Calculated properties

[GGA-PBEsol] one Mo adatom at the A step of Pd(111), the step with a square microfacet (remark: the adatom is metastable, as it's lower once it enters or rearranges the surface; functionals disagree on its spin): distance to the nearest Pd atom (at the step's foot) = 2.38 Å, Bader charge (at the step's foot) = 0.93 e, magnitude of its Hirshfeld spin moment (at the step's foot) = 0.00 μB